Computed values

PBEsol gives the (100) surface of Zr2AuC (Cmcm) (6.5 Å film) a surface energy of 2.27 J/m². PBEsol gives the (11-20) surface of CoAu2CuSn4 (P3m1) (10.3 Å film) a work function of 4.53 eV. PBEsol gives a (100) film of YCu2Si2 (about 8 Å thick, with Ni for the outermost Cu) a computed band gap of 0.00 eV. PBEsol predicts that FeMn3Ni5Pt4 (Cm, #8) (remark: not the ground state) has a net magnetic moment of 1.28 μB per atom. r2SCAN gives tin at the arsenic position (Sn(As)) (site 1 of 3) in Al6As5P (C222, #21) (1/10 substitution) (remark: doubtful) a net spin moment of the cell of 0.333 μB and a largest spin moment on one atom of 0.075 μB. PBEsol predicts that LaNa2S4Y (P2/m, #10) has a shear modulus (Hill average) of 27.90 GPa, a Young's modulus (Hill average) of 69.36 GPa, a Poisson's ratio (Hill average) of 0.243, a longitudinal speed of sound in a polycrystal of 4.805 km/s, a transverse speed of sound in a polycrystal of 2.799 km/s and an elastic Debye temperature of 323.0 K. PBEsol predicts that Pd substituting for Ni (site 2 of 3) in Mn2Pt3Ni5 (P4/mmm) (20% Pd) has a lattice constant a of 2.714 Å, a lattice constant c of 17.35 Å, a mean distance from the doped site to its 12 nearest neighbours of 2.725 Å and a change in volume per atom of 3.607 %. r2SCAN+rVV10 gives N substituting for O (3-fold site) in NaLa2C3O9F (P-6m2) (1 in 27) a net spin moment of the cell of 1 μB and a largest spin moment on one atom of 0.449 μB. r2SCAN gives Ba substituting for Sr in SrMg5 (P6/mmm) (1 in 12) a density of states within about 0.4 eV of the Fermi level of 0.558 states/eV per atom. r2SCAN gives the (010) facet of diniobium carbide (Pnma, #62) (6.1 Å slab) a work function of 3.40 eV. r2SCAN predicts that the (101) facet of Hf5Te4 (I4/m, #87) (10.5 Å slab) has a work function of 3.66 eV. PET-OMat-S (machine-learned potential) gives SbSc2Se (Pnma, #62) a volume of 23.6 Å³ per atom. OFR2 gives MgLa2Zn4Si3 (P-4m2) a formation energy of -0.45 eV per atom. SevenNet-0 (machine-learned potential) predicts that AlOTi3 (Cmcm, #63) has a formation energy of -1.22 eV per atom. HSE06 gives MoV (Pmmn, #59) a density of states within about 0.4 eV of the Fermi level of 0.641 states/eV per atom. SevenNet-l3i5+D3(BJ) (machine-learned potential) predicts that carbon at the indium position (C(In)) in β-indium monoselenide (1/16 substitution) has a substitution energy of 4.42 eV. r2SCAN+rVV10 predicts that tantalum at the chromium position (Ta(Cr)) in chromium pentafluoride (Pbcm, #57) (1/4 substitution) (remark: doubtful) has a computed widest gap near the Fermi level of 1.069 eV. vdW-DF-cx predicts that Cu2InSb (Pmc2_1, #26) (remark: doubtful: it includes the strain energy of another functional's geometry) has a formation energy of 0.05 eV per atom. r2SCAN predicts that zirconium at the lutetium position (Zr(Lu)) (site 2 of 2) in Lu2NbO8Ta (P2, #3) (1/4 substitution) has a computed widest gap near the Fermi level of 3.518 eV and a computed gap between filled and empty levels of 0.000 eV. PBEsol predicts that La8CuSn2 (P-1) has a formation energy of -0.35 eV per atom. TM gives a neutral phosphorus-on-lithium antisite (P(Li)) in beta-lithium iron phosphate (28-atom simulation cell) a net spin moment of the cell of 16 μB and a largest spin moment on one atom of 3.614 μB. mBEEF gives the (010) facet of BaO6Ru2 (Pbam, #55) (10.1 Å slab) (remark: doubtful: it includes the strain energy of another functional's geometry) a surface energy of 1.00 J/m². r2SCAN gives the (11-20) facet of AlGa2InP4 (P3m1, #156) (5.9 Å slab) an electron affinity of 4.43 eV. HSE06 gives a neutral native indium interstitial (In(i)) in Cl6CsInK2 (R3, #146) (40-atom cell, chemical potentials of the pure elements) a formation energy of 1.19 eV.